| compound | symmetry | case | functional | remark | result |
|---|---|---|---|---|---|
| CdZnS2 | P-4m2 | on the lattice of CdZnSe2 | DFT-PBE | - | calculated Eg (direct) 1.096 eV |
| delta-Al3Ni2 | P-3m1 | +1% uniaxial strain along [0001] | DFT-PBEsol | - | volume per atom 14 Å^3/atom |
| ordered GeS₀.₅Te₀.₅ | R3m, No. 160 | - | rev-vdW-DF2 | - | C13 23.74 GPa; C33 40.38 GPa; C44 31.37 GPa; Poisson's ratio (Hill) 0.240; longitudinal wave velocity of the polycrystalline aggregate 3.690 km/s; aggregate shear-wave velocity VS 2.159 km/s |
| β-Li₃Sb | - | uniaxial [110] strain of -0.8% | DFT-PBEsol | doubtful: the result may have an error that comes from the set-up or the analysis | average electron effective mass 0.36 m_0 |
| TiNiSi | F4̄3m, No. 216 | - | GW (G0W0 from PBE) | - | calculated Eg (direct) 2.155 eV |
| L12 YIn₃ | - | (001) biaxial strain, ε∥ = +1%, ε⊥ = 0 | PBE+SOC | - | DOS near EF (about ±0.2 eV) 0.451 states/eV per atom; mean Fermi velocity ⟨vF⟩ 7.034 10⁵ m/s |
| TiRuAl | I4mm, No. 107 | - | DFT-PBEsol | - | longitudinal wave velocity of the polycrystalline aggregate 6.460 km/s; aggregate shear-wave velocity VS 3.439 km/s; Debye temperature ΘD from the average sound velocity 469.7 K |
| antifluorite Na₂S | - | at p = 6 GPa | DFT-PBEsol | - | Poisson's ratio (Hill) 0.331; longitudinal wave velocity of the polycrystalline aggregate 6.093 km/s; aggregate shear-wave velocity VS 3.060 km/s; Debye temperature ΘD from the average sound velocity 377.4 K |